First-principles data

- hcp Cu: GFN1-xTB (tight binding) c44 15.95 GPa, Poisson's ratio (Hill) 0.383, longitudinal sound speed in the polycrystalline material 3.601 km/s, aggregate shear-wave velocity V_S 1.568 km/s, θ_D from elastic constants 218.7 K; vs measured: Cu (Fm-3m): Poisson's ratio 0.34 (isotropic), longitudinal speed of sound 5010 m/s (298 K, rolled), transverse speed of sound 2.25 km/s (torsion wave in bar); Cu (phase not stated): Debye temperature 343 K (limit as T approaches 0 K)
- rubidium lanthanum lutetium sulfide Rb2LaLuS4 (C2/m, #12): DFT-r2SCAN (remark: doubtful) m_e* 0.62 m0